Relaxed structures from a DFT study of these cases:
- a 2-atom Zn cluster on β-Si3N4(10-10) with 4.5 NH2 and 4.5 NH per nm²
- a single Zn adatom on β-Si3N4(10-10) with 4.5 NH2 and 4.5 NH per nm²
- a 3-atom Zn cluster on β-Si3N4(10-10) with 4.5 NH2 and 4.5 NH per nm²
- a 4-atom Zn cluster on β-Si3N4(10-10) with 4.5 NH2 and 4.5 NH per nm²
- a 5-atom Zn cluster on β-Si3N4(10-10) with 4.5 NH2 and 4.5 NH per nm²
- a 6-atom Zn cluster on β-Si3N4(10-10) with 4.5 NH2 and 4.5 NH per nm²

They can include metastable forms and reference structures, such as a clean host or a free molecule. Learned potentials proposed many of the starting structures, and made any amorphous part.

A slab (H30N54Si36Zn2), relaxed in PBEsol with the first 48 atoms held:
122
Lattice="11.5584 0 0 -1.5723 11.451 0 0 0 27.6" pbc="T T F"
H 10.956 0.417 2
H 8.768 2.326 2
H 6.58 4.234 2
H 4.391 6.142 2
H 2.203 8.051 2
H 0.014 9.96 2
H 4.838 0.961 3.159
H 2.649 2.87 3.159
H 0.461 4.778 3.159
H 9.831 6.686 3.159
H 7.642 8.595 3.159
H 5.454 10.504 3.159
Si 10.872 0.317 3.477
Si 8.683 2.225 3.477
Si 6.495 4.134 3.477
Si 4.306 6.042 3.477
Si 2.118 7.951 3.477
Si -0.071 9.859 3.477
N 5.232 0.477 3.956
N 9.247 0.663 3.975
N 3.044 2.386 3.956
N 7.058 2.571 3.975
N 0.855 4.294 3.956
N 4.87 4.48 3.975
N 10.225 6.203 3.956
N 2.681 6.388 3.975
N 8.037 8.111 3.956
N 0.493 8.297 3.975
N 5.848 10.02 3.956
N 9.863 10.205 3.975
N 0.355 1.511 4.179
N 9.725 3.42 4.179
N 7.536 5.328 4.179
N 5.348 7.237 4.179
N 3.159 9.145 4.179
N 0.971 11.054 4.179
Si 1.998 1.186 4.629
Si -0.19 3.095 4.629
Si 9.18 5.004 4.629
Si 6.991 6.912 4.629
Si 4.803 8.82 4.629
Si 2.614 10.729 4.629
Si 6.138 1.516 4.997
Si 3.95 3.425 4.997
Si 1.761 5.333 4.997
Si -0.427 7.242 4.997
Si 8.943 9.15 4.997
Si 6.754 11.059 4.997
N 5.066 2.512 5.949
N 2.882 4.427 5.949
N 7.252 0.602 5.951
N 0.686 6.325 5.954
N 10.057 8.235 5.953
N 7.869 10.145 5.952
N 2.128 1.271 6.365
N -0.06 3.18 6.366
N 9.303 5.079 6.364
N 7.12 6.992 6.365
N 4.934 8.903 6.365
N 2.747 10.813 6.364
Si 3.241 0.343 7.317
Si 1.052 2.257 7.323
Si 10.422 4.161 7.323
Si 8.237 6.07 7.323
Si 6.05 7.982 7.322
Si 3.862 9.89 7.321
Si 7.374 0.725 7.682
Si 5.189 2.637 7.678
Si 2.995 4.543 7.682
Si 0.806 6.451 7.686
Si 10.176 8.361 7.686
Si 7.989 10.27 7.685
N 9.005 0.394 8.165
N 6.818 2.301 8.16
N 4.632 4.21 8.162
N 2.439 6.114 8.171
N 0.252 8.025 8.169
N 9.622 9.935 8.168
N 4.153 1.412 8.336
N 1.997 3.295 8.346
N -0.23 5.233 8.317
N 9.13 7.148 8.335
N 6.947 9.055 8.338
N 4.76 10.962 8.338
N 0.159 1.212 8.383
N 9.534 3.127 8.403
N 7.347 5.029 8.4
N 5.155 6.939 8.39
N 2.967 8.848 8.388
N 0.778 10.755 8.384
Si 10.091 1.546 8.883
H 2.595 2.684 8.929
Si 7.901 3.451 8.878
Si 5.716 5.366 8.876
Si 3.524 7.274 8.87
Si 1.336 9.182 8.877
Si -0.851 11.091 8.878
H 4.642 0.877 9.063
H 9.547 6.664 9.134
H 7.399 8.546 9.104
H 5.217 10.45 9.099
H 0.05 4.841 9.225
N 10.04 1.278 10.595
N 7.829 3.17 10.586
N 5.622 5.131 10.598
N 3.468 7.03 10.593
N 1.278 8.925 10.591
N -0.897 10.844 10.593
H 4.752 5.573 10.948
H 2.527 7.264 10.947
H 9.111 1.53 10.961
H 6.889 3.311 10.975
H 0.352 9.197 10.955
H 9.741 11.127 10.962
H 10.735 1.849 11.095
H 8.501 3.705 11.141
H 6.417 5.511 11.117
H 4.132 7.628 11.095
H 1.98 9.466 11.104
H -0.183 11.386 11.09
Zn 1.278 3.732 11.189
Zn 3.939 2.85 11.409

A slab (H30N54Si36Zn2), relaxed in rev-vdW-DF2 with the first 48 atoms held:
122
Lattice="11.5584 0 0 -1.5723 11.451 0 0 0 27.6" pbc="T T F"
H 10.956 0.417 2
H 8.768 2.326 2
H 6.58 4.234 2
H 4.391 6.142 2
H 2.203 8.051 2
H 0.014 9.96 2
H 4.838 0.961 3.159
H 2.649 2.87 3.159
H 0.461 4.778 3.159
H 9.831 6.686 3.159
H 7.642 8.595 3.159
H 5.454 10.504 3.159
Si 10.872 0.317 3.477
Si 8.683 2.225 3.477
Si 6.495 4.134 3.477
Si 4.306 6.042 3.477
Si 2.118 7.951 3.477
Si -0.071 9.859 3.477
N 5.232 0.477 3.956
N 9.247 0.663 3.975
N 3.044 2.386 3.956
N 7.058 2.571 3.975
N 0.855 4.294 3.956
N 4.87 4.48 3.975
N 10.225 6.203 3.956
N 2.681 6.388 3.975
N 8.037 8.111 3.956
N 0.493 8.297 3.975
N 5.848 10.02 3.956
N 9.863 10.205 3.975
N 0.355 1.511 4.179
N 9.725 3.42 4.179
N 7.536 5.328 4.179
N 5.348 7.237 4.179
N 3.159 9.145 4.179
N 0.971 11.054 4.179
Si 1.998 1.186 4.629
Si -0.19 3.095 4.629
Si 9.18 5.004 4.629
Si 6.991 6.912 4.629
Si 4.803 8.82 4.629
Si 2.614 10.729 4.629
Si 6.138 1.516 4.997
Si 3.95 3.425 4.997
Si 1.761 5.333 4.997
Si -0.427 7.242 4.997
Si 8.943 9.15 4.997
Si 6.754 11.059 4.997
N 7.251 0.6 5.956
N 5.066 2.513 5.953
N 2.877 4.421 5.954
N 0.686 6.326 5.956
N 10.056 8.234 5.956
N 7.868 10.143 5.955
N 2.125 1.268 6.369
N -0.064 3.177 6.369
N 9.302 5.081 6.368
N 7.115 6.99 6.369
N 4.929 8.9 6.369
N 2.741 10.809 6.369
Si 3.247 0.352 7.329
Si 1.058 2.262 7.332
Si 10.428 4.169 7.331
Si 8.24 6.077 7.332
Si 6.053 7.986 7.332
Si 3.865 9.895 7.331
Si 7.385 0.74 7.688
Si 5.197 2.649 7.685
Si 3.006 4.556 7.687
Si 0.818 6.465 7.689
Si 10.188 8.373 7.691
Si 8 10.282 7.689
N 9.023 0.412 8.165
N 6.833 2.32 8.163
N 4.644 4.226 8.164
N 2.456 6.135 8.166
N 0.268 8.044 8.17
N 9.638 9.954 8.165
N 4.159 1.427 8.338
N 1.977 3.33 8.336
N -0.224 5.249 8.322
N 9.14 7.16 8.331
N 6.952 9.071 8.332
N 4.764 10.979 8.336
N 0.177 1.232 8.424
N 9.548 3.143 8.429
N 7.359 5.05 8.431
N 5.171 6.957 8.429
N 2.983 8.866 8.425
N 0.793 10.775 8.423
Si 10.101 1.56 8.902
Si 7.912 3.466 8.901
Si 5.722 5.373 8.9
Si 3.535 7.284 8.898
Si 1.346 9.194 8.9
Si -0.842 11.102 8.901
H 4.606 0.917 9.104
H 2.411 2.825 9.112
H 0.057 4.857 9.223
H 9.468 6.736 9.2
H 7.3 8.634 9.186
H 5.124 10.532 9.18
N 10.029 1.274 10.615
N 7.832 3.175 10.614
N 5.637 5.088 10.616
N 3.455 7.007 10.617
N 1.276 8.917 10.617
N -0.913 10.819 10.615
H 9.1 1.5 10.989
H 6.902 3.399 10.987
H 4.717 5.353 10.987
H 2.532 7.278 10.98
H 0.343 9.14 10.984
H 9.723 11.067 10.99
H 10.722 1.806 11.15
H 4.16 7.525 11.148
H 1.956 9.467 11.149
H -0.207 11.337 11.147
H 8.528 3.685 11.162
H 6.349 5.585 11.156
Zn 1.269 4.178 11.61
Zn 3.582 1.969 11.688

A slab (H30N54Si36Zn2), relaxed in PBEsol with the first 48 atoms held:
122
Lattice="11.5584 0 0 -1.5723 11.451 0 0 0 27.6" pbc="T T F"
H 10.956 0.417 2
H 8.768 2.326 2
H 6.58 4.234 2
H 4.391 6.142 2
H 2.203 8.051 2
H 0.014 9.96 2
H 4.838 0.961 3.159
H 2.649 2.87 3.159
H 0.461 4.778 3.159
H 9.831 6.686 3.159
H 7.642 8.595 3.159
H 5.454 10.504 3.159
Si 10.872 0.317 3.477
Si 8.683 2.225 3.477
Si 6.495 4.134 3.477
Si 4.306 6.042 3.477
Si 2.118 7.951 3.477
Si -0.071 9.859 3.477
N 5.232 0.477 3.956
N 9.247 0.663 3.975
N 3.044 2.386 3.956
N 7.058 2.571 3.975
N 0.855 4.294 3.956
N 4.87 4.48 3.975
N 10.225 6.203 3.956
N 2.681 6.388 3.975
N 8.037 8.111 3.956
N 0.493 8.297 3.975
N 5.848 10.02 3.956
N 9.863 10.205 3.975
N 0.355 1.511 4.179
N 9.725 3.42 4.179
N 7.536 5.328 4.179
N 5.348 7.237 4.179
N 3.159 9.145 4.179
N 0.971 11.054 4.179
Si 1.998 1.186 4.629
Si -0.19 3.095 4.629
Si 9.18 5.004 4.629
Si 6.991 6.912 4.629
Si 4.803 8.82 4.629
Si 2.614 10.729 4.629
Si 6.138 1.516 4.997
Si 3.95 3.425 4.997
Si 1.761 5.333 4.997
Si -0.427 7.242 4.997
Si 8.943 9.15 4.997
Si 6.754 11.059 4.997
N 7.253 0.603 5.951
N 5.066 2.513 5.951
N 2.877 4.42 5.953
N 0.689 6.328 5.952
N 10.058 8.236 5.951
N 7.869 10.145 5.951
N 2.128 1.269 6.363
N -0.061 3.177 6.365
N 9.31 5.086 6.365
N 7.124 6.995 6.365
N 4.935 8.905 6.364
N 2.745 10.811 6.363
Si 3.243 0.345 7.32
Si 1.056 2.254 7.323
Si 10.427 4.164 7.323
Si 8.24 6.074 7.322
Si 6.052 7.985 7.32
Si 3.863 9.893 7.321
Si 7.373 0.725 7.683
Si 5.184 2.633 7.682
Si 2.994 4.541 7.686
Si 0.806 6.452 7.685
Si 10.177 8.363 7.683
Si 7.99 10.271 7.684
N 9.007 0.395 8.163
N 6.817 2.301 8.164
N 4.63 4.208 8.169
N 2.44 6.116 8.174
N 0.253 8.028 8.161
N 9.623 9.937 8.166
N 4.152 1.412 8.324
N 1.952 3.329 8.331
N -0.234 5.237 8.339
N 9.141 7.143 8.339
N 6.956 9.05 8.339
N 4.769 10.956 8.336
N 0.164 1.215 8.392
N 9.535 3.124 8.395
N 7.346 5.03 8.391
N 5.155 6.94 8.383
N 2.969 8.851 8.388
N 0.781 10.757 8.39
Si 10.093 1.546 8.878
Si 7.903 3.453 8.87
Si 5.717 5.367 8.868
Si 3.525 7.276 8.867
Si 1.337 9.181 8.875
Si -0.849 11.09 8.879
H 4.563 0.928 9.126
H 0.222 4.724 9.1
H 9.609 6.625 9.09
H 7.423 8.53 9.089
H 5.223 10.445 9.099
H 2.352 2.86 9.153
N 10.034 1.284 10.591
N 7.834 3.189 10.585
N 5.635 5.151 10.598
N 3.479 7.032 10.592
N 1.273 8.913 10.588
N -0.901 10.833 10.593
H 4.757 5.593 10.935
H 2.533 7.24 10.946
H 0.348 9.191 10.949
H 9.111 1.554 10.961
H 6.9 3.392 10.965
H 9.73 11.091 10.962
H 10.747 1.806 11.107
H 8.515 3.732 11.122
H 6.421 5.581 11.091
H 4.124 7.655 11.088
H 1.978 9.448 11.104
H -0.199 11.381 11.099
Zn 3.926 2.828 11.483
Zn 5.592 3.66 13.577

A slab (H30N54Si36Zn2), relaxed in rev-vdW-DF2 with the first 48 atoms held:
122
Lattice="11.5584 0 0 -1.5723 11.451 0 0 0 27.6" pbc="T T F"
H 10.956 0.417 2
H 8.768 2.326 2
H 6.58 4.234 2
H 4.391 6.142 2
H 2.203 8.051 2
H 0.014 9.96 2
H 4.838 0.961 3.159
H 2.649 2.87 3.159
H 0.461 4.778 3.159
H 9.831 6.686 3.159
H 7.642 8.595 3.159
H 5.454 10.504 3.159
Si 10.872 0.317 3.477
Si 8.683 2.225 3.477
Si 6.495 4.134 3.477
Si 4.306 6.042 3.477
Si 2.118 7.951 3.477
Si -0.071 9.859 3.477
N 5.232 0.477 3.956
N 9.247 0.663 3.975
N 3.044 2.386 3.956
N 7.058 2.571 3.975
N 0.855 4.294 3.956
N 4.87 4.48 3.975
N 10.225 6.203 3.956
N 2.681 6.388 3.975
N 8.037 8.111 3.956
N 0.493 8.297 3.975
N 5.848 10.02 3.956
N 9.863 10.205 3.975
N 0.355 1.511 4.179
N 9.725 3.42 4.179
N 7.536 5.328 4.179
N 5.348 7.237 4.179
N 3.159 9.145 4.179
N 0.971 11.054 4.179
Si 1.998 1.186 4.629
Si -0.19 3.095 4.629
Si 9.18 5.004 4.629
Si 6.991 6.912 4.629
Si 4.803 8.82 4.629
Si 2.614 10.729 4.629
Si 6.138 1.516 4.997
Si 3.95 3.425 4.997
Si 1.761 5.333 4.997
Si -0.427 7.242 4.997
Si 8.943 9.15 4.997
Si 6.754 11.059 4.997
N 7.252 0.601 5.955
N 5.064 2.51 5.955
N 2.877 4.42 5.957
N 0.687 6.326 5.957
N 10.056 8.235 5.955
N 7.868 10.144 5.956
N 2.123 1.265 6.367
N -0.068 3.173 6.368
N 9.306 5.084 6.369
N 7.117 6.991 6.369
N 4.93 8.902 6.368
N 2.741 10.809 6.367
Si 3.249 0.354 7.33
Si 1.059 2.26 7.329
Si 10.431 4.172 7.332
Si 8.244 6.081 7.331
Si 6.055 7.99 7.331
Si 3.867 9.899 7.331
Si 7.386 0.74 7.688
Si 5.197 2.649 7.686
Si 3.01 4.556 7.69
Si 0.819 6.466 7.691
Si 10.19 8.376 7.689
Si 8.002 10.284 7.69
N 9.025 0.415 8.161
N 6.837 2.323 8.157
N 4.649 4.229 8.169
N 2.459 6.137 8.169
N 0.271 8.049 8.16
N 9.642 9.957 8.164
N 4.156 1.434 8.321
N 1.958 3.347 8.321
N -0.229 5.255 8.334
N 9.145 7.162 8.334
N 6.959 9.068 8.333
N 4.772 10.977 8.331
N 0.181 1.235 8.428
N 9.551 3.144 8.43
N 7.362 5.048 8.424
N 5.171 6.959 8.422
N 2.986 8.87 8.425
N 0.798 10.777 8.426
Si 10.104 1.56 8.901
Si 7.914 3.466 8.893
Si 5.729 5.38 8.898
Si 3.537 7.288 8.894
Si 1.349 9.194 8.898
Si -0.838 11.104 8.902
H 4.462 1.021 9.203
H 2.245 2.947 9.216
H 0.125 4.812 9.183
H 9.512 6.71 9.173
H 7.326 8.616 9.172
H 5.124 10.536 9.182
N 10.032 1.273 10.616
N 7.822 3.17 10.607
N 5.651 5.125 10.624
N 3.466 7.006 10.616
N 1.274 8.902 10.611
N -0.908 10.818 10.616
H 9.109 1.514 10.993
H 6.886 3.366 10.976
H 4.76 5.504 10.981
H 2.524 7.198 10.977
H 0.348 9.151 10.98
H 9.724 11.046 10.992
H 6.418 5.569 11.134
H 4.115 7.599 11.143
H 1.972 9.42 11.15
H -0.214 11.352 11.148
H 10.74 1.781 11.152
H 8.496 3.699 11.166
Zn 3.535 2.599 11.69
Zn 5.502 3.529 13.811

A slab (H30N54Si36Zn3), relaxed in r2SCAN+rVV10 with the first 48 atoms held:
123
Lattice="11.5584 0 0 -1.5723 11.451 0 0 0 27.6" pbc="T T F"
H 10.956 0.417 2
H 8.768 2.326 2
H 6.58 4.234 2
H 4.391 6.142 2
H 2.203 8.051 2
H 0.014 9.96 2
H 4.838 0.961 3.159
H 2.649 2.87 3.159
H 0.461 4.778 3.159
H 9.831 6.686 3.159
H 7.642 8.595 3.159
H 5.454 10.504 3.159
Si 10.872 0.317 3.477
Si 8.683 2.225 3.477
Si 6.495 4.134 3.477
Si 4.306 6.042 3.477
Si 2.118 7.951 3.477
Si -0.071 9.859 3.477
N 5.232 0.477 3.956
N 9.247 0.663 3.975
N 3.044 2.386 3.956
N 7.058 2.571 3.975
N 0.855 4.294 3.956
N 4.87 4.48 3.975
N 10.225 6.203 3.956
N 2.681 6.388 3.975
N 8.037 8.111 3.956
N 0.493 8.297 3.975
N 5.848 10.02 3.956
N 9.863 10.205 3.975
N 0.355 1.511 4.179
N 9.725 3.42 4.179
N 7.536 5.328 4.179
N 5.348 7.237 4.179
N 3.159 9.145 4.179
N 0.971 11.054 4.179
Si 1.998 1.186 4.629
Si -0.19 3.095 4.629
Si 9.18 5.004 4.629
Si 6.991 6.912 4.629
Si 4.803 8.82 4.629
Si 2.614 10.729 4.629
Si 6.138 1.516 4.997
Si 3.95 3.425 4.997
Si 1.761 5.333 4.997
Si -0.427 7.242 4.997
Si 8.943 9.15 4.997
Si 6.754 11.059 4.997
N 7.248 0.6 5.941
N 5.062 2.508 5.944
N 2.875 4.42 5.944
N 10.06 8.234 5.949
N 7.865 10.139 5.94
N 0.692 6.33 5.95
N 2.12 1.271 6.354
N -0.068 3.176 6.356
N 9.299 5.079 6.358
N 7.119 6.992 6.359
N 4.932 8.902 6.359
N 2.744 10.819 6.356
Si 3.243 0.358 7.304
Si 1.046 2.252 7.31
Si 10.419 4.157 7.311
Si 8.238 6.072 7.312
Si 6.059 7.989 7.307
Si 3.87 9.908 7.302
Si 7.378 0.738 7.667
Si 5.192 2.634 7.669
Si 2.994 4.534 7.667
Si 0.804 6.454 7.677
Si 10.178 8.364 7.678
Si 7.991 10.277 7.666
N 9.011 0.403 8.12
N 6.826 2.316 8.142
N 4.628 4.208 8.141
N 9.624 9.941 8.138
N 2.447 6.116 8.167
N 0.257 8.027 8.178
N 4.149 1.428 8.292
N 1.952 3.33 8.291
N -0.239 5.246 8.283
N 9.134 7.154 8.305
N 6.95 9.065 8.307
N 4.768 10.974 8.302
N 0.161 1.219 8.38
N 9.537 3.127 8.387
N 7.344 5.043 8.386
N 5.163 6.941 8.374
N 2.966 8.86 8.354
N 0.775 10.772 8.362
Si 5.71 5.357 8.835
Si 3.537 7.299 8.808
Si 1.336 9.208 8.835
Si 10.087 1.542 8.86
Si 7.909 3.463 8.867
Si -0.857 11.094 8.854
H 7.313 8.625 9.142
H 5.116 10.541 9.147
H 4.394 1.065 9.203
H 2.247 2.928 9.175
H -0.051 4.928 9.228
H 9.441 6.744 9.178
N 10.008 1.207 10.544
N 5.603 5.076 10.527
N 7.882 3.19 10.566
N 3.421 7.135 10.565
N 1.354 9.026 10.565
N -0.913 10.795 10.551
H 9.089 1.401 10.929
H 4.751 4.731 10.949
H 2.75 7.833 10.916
H 0.413 9.103 10.943
H 9.71 10.97 10.909
H 7.007 3.44 11.007
H 4.307 7.189 11.05
H 1.884 9.774 11.005
H 10.695 1.696 11.114
H 8.657 3.588 11.086
Zn 2.28 5.367 11.098
H -0.283 11.382 11.092
H 6.185 5.567 11.189
Zn 2.06 2.784 11.769
Zn -0.006 4.277 11.808

A slab (H30N54Si36Zn3), relaxed in r2SCAN+rVV10 with the first 48 atoms held:
123
Lattice="11.5584 0 0 -1.5723 11.451 0 0 0 27.6" pbc="T T F"
H 10.956 0.417 2
H 8.768 2.326 2
H 6.58 4.234 2
H 4.391 6.142 2
H 2.203 8.051 2
H 0.014 9.96 2
H 4.838 0.961 3.159
H 2.649 2.87 3.159
H 0.461 4.778 3.159
H 9.831 6.686 3.159
H 7.642 8.595 3.159
H 5.454 10.504 3.159
Si 10.872 0.317 3.477
Si 8.683 2.225 3.477
Si 6.495 4.134 3.477
Si 4.306 6.042 3.477
Si 2.118 7.951 3.477
Si -0.071 9.859 3.477
N 5.232 0.477 3.956
N 9.247 0.663 3.975
N 3.044 2.386 3.956
N 7.058 2.571 3.975
N 0.855 4.294 3.956
N 4.87 4.48 3.975
N 10.225 6.203 3.956
N 2.681 6.388 3.975
N 8.037 8.111 3.956
N 0.493 8.297 3.975
N 5.848 10.02 3.956
N 9.863 10.205 3.975
N 0.355 1.511 4.179
N 9.725 3.42 4.179
N 7.536 5.328 4.179
N 5.348 7.237 4.179
N 3.159 9.145 4.179
N 0.971 11.054 4.179
Si 1.998 1.186 4.629
Si -0.19 3.095 4.629
Si 9.18 5.004 4.629
Si 6.991 6.912 4.629
Si 4.803 8.82 4.629
Si 2.614 10.729 4.629
Si 6.138 1.516 4.997
Si 3.95 3.425 4.997
Si 1.761 5.333 4.997
Si -0.427 7.242 4.997
Si 8.943 9.15 4.997
Si 6.754 11.059 4.997
N 7.252 0.6 5.948
N 5.064 2.509 5.948
N 2.875 4.419 5.947
N 0.686 6.326 5.947
N 10.058 8.238 5.946
N 7.871 10.147 5.945
N 2.121 1.263 6.359
N -0.065 3.174 6.359
N 9.305 5.082 6.359
N 7.115 6.989 6.357
N 4.924 8.898 6.357
N 2.736 10.805 6.358
Si 3.242 0.344 7.31
Si 1.054 2.255 7.311
Si 10.423 4.162 7.311
Si 8.23 6.067 7.31
Si 6.039 7.973 7.307
Si 3.854 9.883 7.311
Si 7.367 0.723 7.676
Si 5.182 2.634 7.676
Si 2.995 4.544 7.676
Si 0.806 6.45 7.675
Si 10.175 8.356 7.673
Si 7.985 10.264 7.672
N 9.001 0.386 8.158
N 6.815 2.298 8.155
N 4.627 4.209 8.155
N 2.438 6.118 8.153
N 0.248 8.025 8.152
N 9.618 9.931 8.155
N 4.137 1.422 8.309
N 1.951 3.33 8.311
N -0.236 5.237 8.311
N 9.14 7.138 8.307
N 6.952 9.044 8.294
N 4.753 10.962 8.3
N 0.157 1.212 8.371
N 9.529 3.12 8.373
N 7.34 5.027 8.37
N 5.15 6.936 8.37
N 2.963 8.847 8.377
N 0.776 10.752 8.371
Si 10.086 1.546 8.844
Si -0.852 11.089 8.84
Si 7.898 3.454 8.852
Si 5.712 5.364 8.856
Si 3.524 7.271 8.857
Si 1.334 9.177 8.852
H 2.322 2.882 9.138
H 0.139 4.785 9.135
H 9.534 6.667 9.112
H 7.301 8.598 9.135
H 4.489 0.986 9.152
H 5.048 10.562 9.184
N 10.029 1.298 10.565
N 7.854 3.198 10.562
N 5.674 5.111 10.565
N 3.481 7.012 10.564
N 1.281 8.919 10.559
N -0.917 10.85 10.558
H 9.117 1.567 10.933
H 6.941 3.427 10.947
H 9.766 11.207 10.935
H 4.769 5.354 10.959
H 2.573 7.238 10.959
H 0.374 9.12 10.966
H 10.727 1.832 11.073
H 8.546 3.735 11.075
H 6.386 5.629 11.07
H 4.188 7.529 11.076
H 1.992 9.411 11.089
H -0.158 11.281 11.074
Zn 6.561 10.043 11.421
Zn 8.846 8.558 11.45
Zn 8.421 10.547 13.298

A slab (H30N54Si36Zn3), relaxed in r2SCAN+rVV10 with the first 48 atoms held:
123
Lattice="11.5584 0 0 -1.5723 11.451 0 0 0 27.6" pbc="T T F"
H 10.956 0.417 2
H 8.768 2.326 2
H 6.58 4.234 2
H 4.391 6.142 2
H 2.203 8.051 2
H 0.014 9.96 2
H 4.838 0.961 3.159
H 2.649 2.87 3.159
H 0.461 4.778 3.159
H 9.831 6.686 3.159
H 7.642 8.595 3.159
H 5.454 10.504 3.159
Si 10.872 0.317 3.477
Si 8.683 2.225 3.477
Si 6.495 4.134 3.477
Si 4.306 6.042 3.477
Si 2.118 7.951 3.477
Si -0.071 9.859 3.477
N 5.232 0.477 3.956
N 9.247 0.663 3.975
N 3.044 2.386 3.956
N 7.058 2.571 3.975
N 0.855 4.294 3.956
N 4.87 4.48 3.975
N 10.225 6.203 3.956
N 2.681 6.388 3.975
N 8.037 8.111 3.956
N 0.493 8.297 3.975
N 5.848 10.02 3.956
N 9.863 10.205 3.975
N 0.355 1.511 4.179
N 9.725 3.42 4.179
N 7.536 5.328 4.179
N 5.348 7.237 4.179
N 3.159 9.145 4.179
N 0.971 11.054 4.179
Si 1.998 1.186 4.629
Si -0.19 3.095 4.629
Si 9.18 5.004 4.629
Si 6.991 6.912 4.629
Si 4.803 8.82 4.629
Si 2.614 10.729 4.629
Si 6.138 1.516 4.997
Si 3.95 3.425 4.997
Si 1.761 5.333 4.997
Si -0.427 7.242 4.997
Si 8.943 9.15 4.997
Si 6.754 11.059 4.997
N 7.254 0.604 5.943
N 5.062 2.506 5.946
N 2.873 4.414 5.944
N 0.683 6.323 5.943
N 10.053 8.232 5.943
N 7.868 10.145 5.942
N 2.121 1.262 6.357
N -0.062 3.175 6.358
N 9.309 5.086 6.358
N 7.12 6.995 6.358
N 4.929 8.901 6.358
N 2.74 10.809 6.358
Si 3.236 0.338 7.31
Si 1.053 2.25 7.308
Si 10.425 4.162 7.307
Si 8.234 6.069 7.307
Si 6.04 7.973 7.307
Si 3.848 9.88 7.308
Si 7.368 0.721 7.669
Si 5.178 2.629 7.673
Si 2.99 4.539 7.672
Si 0.804 6.45 7.67
Si 10.175 8.357 7.67
Si 7.987 10.264 7.668
N 2.435 6.114 8.142
N 0.248 8.024 8.14
N 9.617 9.931 8.143
N 9.001 0.385 8.151
N 6.812 2.292 8.156
N 4.622 4.201 8.152
N 4.142 1.413 8.295
N 1.948 3.327 8.306
N -0.239 5.238 8.307
N 9.13 7.146 8.308
N 6.951 9.043 8.312
N 4.772 10.942 8.304
N 0.157 1.205 8.364
N 9.526 3.114 8.357
N 7.336 5.025 8.358
N 5.148 6.932 8.363
N 2.96 8.84 8.368
N 0.773 10.75 8.372
Si 10.091 1.545 8.838
Si 7.901 3.456 8.836
Si 5.707 5.36 8.841
Si 3.52 7.266 8.848
Si -0.856 11.082 8.847
Si 1.332 9.174 8.852
H 0.128 4.793 9.138
H 9.504 6.695 9.133
H 7.405 8.53 9.061
H 5.222 10.425 9.053
H 4.422 1.028 9.19
H 2.297 2.893 9.151
N 3.474 6.986 10.548
N -0.907 10.818 10.55
N 10.042 1.314 10.554
N 7.859 3.23 10.554
N 5.669 5.104 10.55
N 1.279 8.894 10.551
H 9.155 1.621 10.946
H 6.961 3.531 10.93
H 4.748 5.298 10.934
H 0.368 9.104 10.947
H 2.573 7.227 10.952
H 9.746 11.024 10.958
H 10.793 1.763 11.064
H 8.587 3.73 11.053
H 6.34 5.663 11.066
H 4.195 7.461 11.083
H 1.984 9.384 11.094
H -0.19 11.291 11.086
Zn 6.233 0.61 11.266
Zn 6.662 10.319 11.352
Zn 4.334 9.752 12.673
